Calculated properties

WMo4 (C2/m), (100) surface, 6.5 Å film
functional: DFT-PBE
vacuum work function: 4.2 eV

MoNiSi (F-43m, no. 216)
functional: PBE+rVV10L
density of states N(E) averaged over approximately EF ± 0.2 eV: 0.916 states/eV per atom
average band velocity magnitude at EF: 2.021 10⁵ m/s
spin polarization around the Fermi energy: 24.86 %
largest single-site spin moment (m_max): 1.148 Bohr magnetons